Compound	Space group	Theory	Result
Li2TaP2	P-3m1	DFT-r2SCAN	density 5.52 g/cm³; energy above competing phases 133 meV/atom; cohesive energy 4.30 eV/atom; states at Fermi level 0.38 per eV per atom
KSnF3	R3c	DFT-PBEsol	density 3.71 g/cm³